According to ωB97M-V/SMD//B3LYP-D4 with no outer waters, the complex formation equilibrium C2H3N + [Co(H2O)6]²⁺ ⇌ [Co(C2H3N)(H2O)5]²⁺ + H2O in aqueous medium (ligand, in any protonation state: acetonitrile) (remark: this method missed its lab check; the method's mean absolute error on like measurements is 8.1 log units) has a log10 of the stability constant at 25 °C of -0.5 and a standard-state reaction Gibbs free energy (25 °C) of 2.7 kJ mol⁻¹. At the r²SCAN-D4/SMD//B3LYP-D4 with 12 explicit outer waters level, the aqueous equilibrium [Fe(H2O)6]³⁺ + C6H4NO2⁻ ⇌ [Fe(C6H4NO2)(H2O)4]²⁺ + 2 H2O (ligand, in any protonation state: picolinate) (remark: the same calculation in ωB97M-V/SMD missed its lab check; the method's mean absolute error on like measurements is 1.9 log units) shows a log10 of the stability constant at 25 °C of 9.8. According to LC-ωPBE-D3(BJ)/SMD//B3LYP-D4 with no outer waters, the aqueous equilibrium [ZrF3(H2O)5]⁺ + F⁻ ⇌ [ZrF4(H2O)4] + H2O (remark: the same calculation in ωB97M-V/SMD missed its lab check; the method's mean absolute error on like measurements is 8.8 log units) has a log10 of the stability constant at 25 °C of 20.9. At the ωB97M-V/C-PCM//B3LYP-D4 with no outer waters level, the complex formation equilibrium NH3 + [Co(NH3)3(H2O)3]²⁺ ⇌ [Co(NH3)4(H2O)2]²⁺ + H2O in aqueous medium (remark: the same calculation in ωB97M-V/SMD missed its lab check) shows a log10 of the stability constant at 25 °C of 3.9. According to ωB97M-V/SMD//B3LYP-D4 with no outer waters, the displacement of one H2O from [Sc(HO2)(H2O)5]²⁺(aq) by HO2⁻(aq) to form [Sc(HO2)2(H2O)4]⁺(aq) (ligand, in any protonation state: peroxide) (remark: this method missed its lab check; the method's mean absolute error on like measurements is 8.1 log units) has a log10 of the stability constant at 25 °C of 14.9 and a standard-state reaction Gibbs free energy (25 °C) of -85.0 kJ mol⁻¹. At the ωB97M-V/C-PCM//B3LYP-D4 with no outer waters level, the reaction [Cd(H2O)7]²⁺ + C3H3N2⁻ ⇌ [Cd(C3H3N2)(H2O)5]⁺ + 2 H2O in aqueous solution (ligand, in any protonation state: pyrazole) (remark: the same calculation in ωB97M-V/SMD missed its lab check) shows a log10 of the stability constant at 25 °C of 15.4. At the PBE0-D3(BJ)/SMD//B3LYP-D4 with no outer waters level, ligand substitution in aqueous medium according to [Cu(C2H3O2)(H2O)5]⁺ + C2H3O2⁻ → [Cu(C2H3O2)2(H2O)3] + 2 H2O (ligand, in any protonation state: acetate) (remark: the same calculation in ωB97M-V/SMD missed its lab check; the method's mean absolute error on like measurements is 8.8 log units) shows a log10 of the stability constant at 25 °C of 8.6. According to ωB97M-V/SMD//B3LYP-D4 with 12 explicit outer waters, S2O3²⁻ binding to [In(H2O)6]³⁺ in water to give [In(S2O3)(H2O)5]⁺ with release of H2O (ligand, in any protonation state: thiosulfate) (remark: this method missed its lab check; the method's mean absolute error on like measurements is 1.8 log units; a structure keeps a stray imaginary mode) has a log10 of the stability constant at 25 °C of 4.1 and a standard-state reaction Gibbs free energy (25 °C) of -23.1 kJ mol⁻¹. According to ωB97M-V/SMD//B3LYP-D4 with 12 explicit outer waters plus a DLPNO-CCSD(T) correction found without them, the aqueous-phase ligand substitution [Sn(H2O)5]²⁺ + SO4²⁻ → [Sn(SO4)(H2O)3] + 2 H2O (ligand, in any protonation state: sulfate) (remark: the same calculation in ωB97M-V/SMD missed its lab check; the method's mean absolute error on like measurements is 2.3 log units) has a log10 of the stability constant at 25 °C of 3.6. At the r²SCAN-D4/SMD//B3LYP-D4 with no outer waters level, [PtCl2(H2O)2] + Cl⁻ = [PtCl3(H2O)]⁻ + H2O in water (remark: the same calculation in ωB97M-V/SMD missed its lab check; the method's mean absolute error on like measurements is 8.8 log units) shows a log10 of the stability constant at 25 °C of 11.8. At the DLPNO-CCSD(T)/CBS//B3LYP-D4 plus ωB97M-V/SMD solvation with no outer waters level, the reaction [Pb(H2O)6]²⁺ + NO3⁻ ⇌ [Pb(NO3)(H2O)4]⁺ + 2 H2O in aqueous solution (ligand, in any protonation state: nitrate) (remark: the same calculation in ωB97M-V/SMD missed its lab check; the method's mean absolute error on like measurements is 9.5 log units) shows a log10 of the stability constant at 25 °C of 2.0. At the PBE0-D3(BJ)/SMD//B3LYP-D4 with no outer waters level, the aqueous equilibrium [In(C6H4O2)(H2O)4]⁺ + C6H4O2²⁻ ⇌ [In(C6H4O2)2(H2O)2]⁻ + 2 H2O (ligand, in any protonation state: catecholate) (remark: the same calculation in ωB97M-V/SMD missed its lab check; the method's mean absolute error on like measurements is 8.8 log units) shows a log10 of the stability constant at 25 °C of 29.7. At the ωB97M-V/C-PCM//B3LYP-D4 with no outer waters level, the aqueous equilibrium [Sn(H2O)5]²⁺ + HPO4²⁻ ⇌ [Sn(HPO4)(H2O)3] + 2 H2O (ligand, in any protonation state: phosphate) (remark: the same calculation in ωB97M-V/SMD missed its lab check) shows a log10 of the stability constant at 25 °C of 31.8. According to ωB97M-V/C-PCM//B3LYP-D4 with no outer waters, the reaction [Hg(H2O)6]²⁺ + C3H3N2⁻ ⇌ [Hg(C3H4N2)(OH)(H2O)]⁺ + 4 H2O in aqueous solution (ligand, in any protonation state: pyrazole) (remark: the same calculation in ωB97M-V/SMD missed its lab check) has a log10 of the stability constant at 25 °C of 28.2. According to ωB97M-V/SMD//B3LYP-D4 with 12 explicit outer waters, the formation of [Fe(C3H2O4)(H2O)4]⁺ from [Fe(H2O)6]³⁺ and C3H2O4²⁻ in aqueous solution with release of 2 H2O (ligand, in any protonation state: malonate) (remark: this method missed its lab check; the method's mean absolute error on like measurements is 1.8 log units) has a log10 of the stability constant at 25 °C of 12.4 and a standard-state reaction Gibbs free energy (25 °C) of -70.7 kJ mol⁻¹. At the ωB97M-V/SMD//B3LYP-D4 with 12 explicit outer waters level, the aqueous equilibrium [Zn(H2O)6]²⁺ + CH4N2O ⇌ [Zn(CH4N2O)(H2O)5]²⁺ + H2O (ligand, in any protonation state: urea) (remark: this method missed its lab check; the method's mean absolute error on like measurements is 1.8 log units) shows a log10 of the stability constant at 25 °C of 0.4 and a standard-state reaction Gibbs free energy (25 °C) of -2.4 kJ mol⁻¹. According to PBE0-D3(BJ)/SMD//B3LYP-D4 with no outer waters, the aqueous equilibrium [Ru(H2O)6]³⁺ + C6H12NO4⁻ ⇌ [Ru(C6H12NO4)(H2O)2]²⁺ + 4 H2O (ligand, in any protonation state: bicinate) (remark: the same calculation in ωB97M-V/SMD missed its lab check; the method's mean absolute error on like measurements is 8.8 log units) has a log10 of the stability constant at 25 °C of 33.0. At the r²SCAN-D4/SMD//B3LYP-D4 with no outer waters level, the aqueous equilibrium [Ca(H2O)9]²⁺ + SO4²⁻ ⇌ [Ca(SO4)(H2O)5] + 4 H2O (ligand, in any protonation state: sulfate) (remark: the same calculation in ωB97M-V/SMD missed its lab check; the method's mean absolute error on like measurements is 8.8 log units) shows a log10 of the stability constant at 25 °C of 12.1. At the DLPNO-CCSD(T)/CBS//B3LYP-D4 plus ωB97M-V/SMD solvation with no outer waters level, the reaction [Al(H2O)6]³⁺ + CH4N2O ⇌ [Al(CH4N2O)(H2O)5]³⁺ + H2O in aqueous solution (ligand, in any protonation state: urea) (remark: the same calculation in ωB97M-V/SMD missed its lab check; the method's mean absolute error on like measurements is 9.5 log units) shows a log10 of the stability constant at 25 °C of 2.6. At the ωB97M-V/C-PCM//B3LYP-D4 with no outer waters level, the displacement of one H2O from [Pd(H2O)4]²⁺(aq) by C2H2N3⁻(aq) to form [Pd(C2H3N3)(OH)(H2O)2]⁺(aq) (ligand, in any protonation state: 1,2,4-triazole) (remark: the same calculation in ωB97M-V/SMD missed its lab check) shows a log10 of the stability constant at 25 °C of 30.7. At the ωB97M-V/C-PCM//B3LYP-D4 with no outer waters level, Cl⁻ coordination to aqueous [InCl4(H2O)2]⁻ that releases H2O and forms [InCl5(H2O)]²⁻ (remark: the same calculation in ωB97M-V/SMD missed its lab check) shows a log10 of the stability constant at 25 °C of 1.5. According to PBE0-D3(BJ)/SMD//B3LYP-D4 with no outer waters, the formation of [VOF3(H2O)]⁻ from [VOF2(H2O)3] and F⁻ in aqueous solution with release of 2 H2O (remark: the same calculation in ωB97M-V/SMD missed its lab check; the method's mean absolute error on like measurements is 8.8 log units) has a log10 of the stability constant at 25 °C of 18.6. According to PBE0-D3(BJ)/SMD//B3LYP-D4 with 12 explicit outer waters, the formation of [Cr(C3H2O4)(H2O)4]⁺ from [Cr(H2O)6]³⁺ and C3H2O4²⁻ in aqueous solution with release of 2 H2O (ligand, in any protonation state: malonate) (remark: the same calculation in ωB97M-V/SMD missed its lab check; the method's mean absolute error on like measurements is 2.2 log units) has a log10 of the stability constant at 25 °C of 15.3. At the PBE0-D3(BJ)/SMD//B3LYP-D4 with no outer waters level, the formation of [Ru(C4H4O5)(H2O)4]⁺ from [Ru(H2O)6]³⁺ and C4H4O5²⁻ in aqueous solution with release of 2 H2O (ligand, in any protonation state: L-malate) (remark: the same calculation in ωB97M-V/SMD missed its lab check; the method's mean absolute error on like measurements is 8.8 log units) shows a log10 of the stability constant at 25 °C of 29.6. At the PBE0-D3(BJ)/SMD//B3LYP-D4 with no outer waters level, the aqueous equilibrium [Ni(NH3)4(H2O)2]²⁺ + NH3 ⇌ [Ni(NH3)5(H2O)]²⁺ + H2O (remark: the same calculation in ωB97M-V/SMD missed its lab check; the method's mean absolute error on like measurements is 8.8 log units) shows a log10 of the stability constant at 25 °C of 3.7. According to r²SCAN-D4/SMD//B3LYP-D4 with 12 explicit outer waters, the complex formation step [MoF5(H2O)]²⁻ + F⁻ ⇄ [MoF6]³⁻ + H2O in aqueous medium (remark: the same calculation in ωB97M-V/SMD missed its lab check; the method's mean absolute error on like measurements is 1.9 log units) has a log10 of the stability constant at 25 °C of -1.3. According to ωB97M-V/C-PCM//B3LYP-D4 with no outer waters, the reaction [Ru(C2H4NO2)(H2O)4]²⁺ + C2H4NO2⁻ ⇌ [Ru(C2H4NO2)2(H2O)2]⁺ + 2 H2O in aqueous solution (ligand, in any protonation state: glycinate) (remark: the same calculation in ωB97M-V/SMD missed its lab check) has a log10 of the stability constant at 25 °C of 30.4. According to PBE0-D3(BJ)/SMD//B3LYP-D4 with 12 explicit outer waters, the aqueous equilibrium [Zn(H2O)6]²⁺ + C2H3N ⇌ [Zn(C2H3N)(H2O)5]²⁺ + H2O (ligand, in any protonation state: acetonitrile) (remark: the same calculation in ωB97M-V/SMD missed its lab check; the method's mean absolute error on like measurements is 2.2 log units) has a log10 of the stability constant at 25 °C of 2.0. According to r²SCAN-D4/SMD//B3LYP-D4 with 12 explicit outer waters, the reaction [Cr(NH3)5(H2O)]³⁺ + NH3 ⇌ [Cr(NH3)6]³⁺ + H2O in aqueous solution (remark: the same calculation in ωB97M-V/SMD missed its lab check; the method's mean absolute error on like measurements is 1.9 log units) has a log10 of the stability constant at 25 °C of 1.6. At the ωB97M-V/SMD//B3LYP-D4 with no outer waters level, the aqueous-phase ligand substitution [Ca(H2O)9]²⁺ + HPO4²⁻ → [Ca(HPO4)(H2O)7] + 2 H2O (ligand, in any protonation state: phosphate) (remark: this method missed its lab check; the method's mean absolute error on like measurements is 8.1 log units) shows a log10 of the stability constant at 25 °C of 11.6 and a standard-state reaction Gibbs free energy (25 °C) of -66.5 kJ mol⁻¹. According to ωB97M-V/C-PCM//B3LYP-D4 with no outer waters, the aqueous equilibrium [Ni(H2O)6]²⁺ + C5H10NO2S⁻ ⇌ [Ni(C5H10NO2S)(H2O)3]⁺ + 3 H2O (ligand, in any protonation state: L-methioninate) (remark: the same calculation in ωB97M-V/SMD missed its lab check) has a log10 of the stability constant at 25 °C of 21.7. According to ωB97M-V/SMD//B3LYP-D4 with no outer waters, the aqueous equilibrium [Ru(H2O)6]²⁺ + C2O4²⁻ ⇌ [Ru(C2O4)(H2O)4] + 2 H2O (ligand, in any protonation state: oxalate) (remark: this method missed its lab check; the method's mean absolute error on like measurements is 8.1 log units) has a log10 of the stability constant at 25 °C of 15.4 and a standard-state reaction Gibbs free energy (25 °C) of -87.7 kJ mol⁻¹.